Calculated properties

1. rhombohedral SrNi3(CO3)4 [R32, No. 155]: r²SCAN+U (remark: without LO-TO splitting) highest zone-center phonon frequency 1525 cm-1
2. rhombohedral Rb3Ag3P2 [R-3m, No. 166]: r²SCAN+rVV10 (remark: without LO-TO splitting) highest zone-center phonon frequency 313 cm-1
3. monoclinic SrLaGaS4 [P2_1/m, No. 11]: r²SCAN+rVV10 (remark: has imaginary modes; without LO-TO splitting) highest zone-center phonon frequency 390 cm-1
4. triclinic (C4H8N10)Cl2·2H2O [P-1, No. 2]: r²SCAN+rVV10 (remark: without LO-TO splitting) highest zone-center phonon frequency 3512 cm-1